Calculated properties

ordered Sn₀.₇₅Ge₀.₂₅Se in Cmc2₁, orthorhombic
functional: PET-OMat-S (machine-learned potential)
remark: doubtful: it includes the strain energy of another functional's geometry
energy of mixing ΔE_mix (reference states: SnSe and GeSe, both in space group Pnma): 2.772 meV per atom